Calculated properties

formula  case  functional  remark  log₁₀ of the reaction probability per gas-surface collision at 300 °C, without blocking by the layer
reaction chd* → cyclo[CH2CHCHCHCHCH]* + H* on Ru(0001) precovered with 3.1 Me-amd per nm²  1.59 nm² cell, Me-amd: N,N'-dimethylacetamidinate, chd: 1,3-cyclohexadiene  harmonic transition-state theory on optB88-vdW//rev-vdW-DF2  the same calculation in rev-vdW-DF2 missed its lab check on clean surfaces' barriers; any barrier to entering the layer is left out; may be too fast, as any rise to the separated fragments isn't counted  -8.9
loss of one H from adsorbed AlH3(N(CH3)3) to adsorbed AlH2(N(CH3)3) plus adsorbed H on the Mo(110) surface precovered with 10.7 F per nm²  surface cell area 1.12 nm²  harmonic transition-state theory on RPBE//rev-vdW-DF2  the layer has a lower arrangement that the search missed; the layer rearranges into a higher form than its reference, and a lower one may exist; may be too fast, as any rise to the separated fragments isn't counted  0.0